Simulation summary

sphalerite-type GaN with Mg and Ta occupying 16.7% and 8.33% of the cation sublattice, respectively (stress-free, one quasi-random Ga36Mg8Ta4N48 cell) was studied in DFT (LDA) (remark: not checked against measurements), where its a-axis length equals 4.521 Å.
NH3-promoted Si–N hydrolysis of the silicon nitride model cluster Si(NH2)2(OH)-NH2 in water (3 further explicit waters, etchant at 1 mol/L, direct path with no adduct) was studied in DLPNO-CCSD(T)/CBS//B3LYP-D4 plus ωB97M-V/SMD solvation (remark: this method missed its lab check), where its Gibbs free energy of the reactant complex relative to the separated reactants at 25 °C equals 22.0 kJ mol⁻¹, its ΔG‡ relative to separated reactants (Si-O forming, Si-N breaking, H transfer, 25 °C) equals 65.6 kJ mol⁻¹ and its Gibbs free energy of the product complex relative to the separated reactants at 25 °C equals -31.0 kJ mol⁻¹.
SiCl3F* on NiSi(010) (Ni/Si termination, cell with b < a < c) was studied in detailed balance with unit sticking on optB88-vdW//rev-vdW-DF2 (remark: the same calculation in rev-vdW-DF2 missed its lab check on binding energies), where its log10(k_des/s⁻¹) at 200 °C equals 11.5, its log10(k_des/s⁻¹) at 300 °C equals 12.2 and its log10(k_des/s⁻¹) at 400 °C equals 12.7.
Within r²SCAN molecular dynamics, the recoil ejection of Si from the surface of reconstructed a-Si3N4 surface with NH2 and NH groups, further modified with 3.4 HF per nm² (kick along the outward normal to the Si atom and not to its ligands, which has 3 Si-N and 1 Si-F bonds to the surface or its ligands and lies 2.02 Å below the highest atom, 1.16 nm² cell at 0 K, one trajectory after a recoil of 19.0 eV) (remark: a learned potential made the glass) is found to have an angle between the SiF velocity and the surface normal at the moment of escape of 28 degrees, an in-plane translational energy of SiF on leaving the surface of 0.31 eV, a rovibrational kinetic energy of SiF as it clears the surface of 0.33 eV, a kinetic energy of the substrate when the SiF group clears the surface of 2.74 eV and a largest slab-atom displacement at the moment the ejected SiF comes clear of 1.49 Å.
a cell of 16 BaO formula units in the NaCl structure with 4 Ca substituting for Ba (one quasi-random cell, stress-free, space group P1) was studied in r²SCAN+rVV10 (remark: not checked against measurements), where its mean bond distance around Ba equals 2.714 Å, its smallest nearest-neighbor distance around Ba equals 2.604 Å, its effective coordination number of Ba equals 5.8, its maximum displacement of barium atoms from their ideal sites equals 0.17 Å, its mean bond distance around Ca equals 2.456 Å and its smallest nearest-neighbor distance around Ca equals 2.320 Å.
The band of the rock of GeH3 bonded to Ge (2 modes per cell) at the reacting site after the step GeH4(g) → GeH3* + H* (at neighbouring atoms of two dimers in one row (bare Si and bare Ge)) on bare silicon (001) surface with a 2×1 reconstruction (2.4 nm² cell) was studied in DFT-PBEsol (remark: not checked against measurements; the product may have lower forms), where its IR intensity per cell with the field normal to the surface equals 0.4 km/mol.
the reaction SiH3CH3* → CH3* + SiH3* on Co/Si-terminated CoSi(100) precovered with 1.9 (EtCp) per nm² (1.56 nm² cell) was studied in harmonic transition-state theory on RPBE//rev-vdW-DF2 (remark: it may split as it lands), where its log₁₀ of the forward rate constant kf (s⁻¹) at 200 °C equals 1.7, its log₁₀ of the forward rate constant kf (s⁻¹) at 300 °C equals 3.5 and its log₁₀ of the forward rate constant kf (s⁻¹) at 400 °C equals 4.7.
A Si atom (bonded to 1 H at 1.48 Å, 2 O at 1.64 to 1.65 Å and 1 Si at 2.31 Å; bonded to the added H; 0.2 Å into the Si0.75Ge0.25 from the interface) at interstitial H (charge 0; spin moment 1 μB; 0.6 Å into the amorphous SiO2 from the interface) in a stack of SiO2 on Si0.75Ge0.25(001) pseudomorphic to Si was studied in HSE06 ΔSCF (remark: atoms' shifts narrowly missed their lab check; one small model of the interface; the alloy is an ordered stand-in; the mean of any spin-split line; includes a wider rearrangement of the stack; the frozen core made Si's shifts 12% too large in test molecules), where its Si 2p core-level shift relative to the same atom in the defect-free structure equals -0.26 eV.